DFT results

| formula | space group | theory | result |
|---|---|---|---|
| TiVAlN (titanium vanadium aluminum nitride) | P-3m1 | r2SCAN | density ρ 4.73 g/cm^3; decomposition energy (negative if stable) 44 meV atom⁻¹; cohesive energy Ec 5.52 eV atom⁻¹; density of states at the Fermi level 0.41 per eV per atom |
| Fe3MoO6 (iron molybdenum oxide) | R3 | r2SCAN+U | density ρ 5.62 g/cm^3; decomposition energy (negative if stable) 20 meV atom⁻¹ |